Crystal & Space group & System & Functional & Remark & Result \\
\hline
thortveitite-type Cd2As2O7 & C2/m & (110) surface, 16.4 Å film & DFT-PBEsol & - & ionization energy 7.26 eV \\
BiSbS$_3$ & - & nanosheet & AM05 & - & calculated widest gap near the Fermi level 0.816 eV; calculated gap between filled and empty levels 0.816 eV \\
cadmium zinc oxide CdZn$_2$O$_3$ & P6$_3$mc & - & DFT-PBEsol & - & lattice constant a 3.325 Å; lattice constant c 16.55 Å \\
barium chloride BaCl$_2$ & Pnma & neutral Ba vacancy, 24-site supercell, μ_Cl at the Cl-rich limit & PBE+D3 & doubtful: it includes the strain energy of another functional's geometry & defect formation energy 0.66 eV \\
Ge$_5$Si$_9$ & C2 & - & DFT (LDA) & - & energy of formation 0.02 eV/atom \\
AlBN$_2$ & - & Zn replacing B in a sheet, 1/8 substitution & DFT (LDA) & - & net spin moment of the cell 1 μB; largest spin moment on one atom 0.092 μB \\
ordered W$_{0.5}$Mo$_{0.5}$Te$_2$ & Cm & nanosheet, 2L & DFT-r2SCAN & doubtful & electron affinity 3.76 eV \\
potassium tin arsenide KSnAs & P6$_3$mc & (10-10) facet, 7.1 Å slab & rev-vdW-DF2 & - & ionization energy 3.16 eV \\
orthorhombic Ni$_2$Si (001) surface & - & 10.5 Å slab & PET-OMat-S (machine-learned potential) & - & surface energy 2.12 J/m2 \\
intermetallic ZrWGa$_6$ & C2/m & - & DFT (LDA) & - & density of states within about 0.4 eV of the Fermi level 0.348 states/eV per atom \\
rocksalt CaSe (001) surface & Fm-3m & 5.9 Å slab & DFT-PBEsol & - & surface energy 0.42 J/m2 \\
hafnium germanide Hf$_3$Ge$_2$ & P4/mbm & (100) facet, 7.1 Å slab & MS2 & - & work function 3.94 eV \\